## FeCoAl2 in Fm-3m, no spin
r²SCAN results
theoretical density: 6.17 g/cm³
cohesive energy E_c: 4.47 eV per atom
electronic DOS g(E_F): 0.536 per eV per atom

## Cd4AlPTe4 in I-4
r2SCAN+rVV10 results
net magnetization: 0.00 μ_B/atom

## (105) BaMn2Sb2 surface in I4/mmm
r²SCAN results
E_surf: 0.53 J m-2

## Ni2SnO5 in P-1
r2SCAN+U+rVV10 results
formation energy per atom: -1.28 eV per atom

## ZnGaPO in Pca2_1
r2SCAN+rVV10 results
formation energy per atom: -0.99 eV per atom

## fergusonite LuNbO4
r²SCAN results
high-frequency dielectric constant ε_∞ (r2SCAN): 4.62

## Sc3B in R-3m
r²SCAN results
formation energy per atom: -0.32 eV per atom

## Mo5P3 in Amm2
r2SCAN+rVV10 results
formation energy per atom: -0.46 eV per atom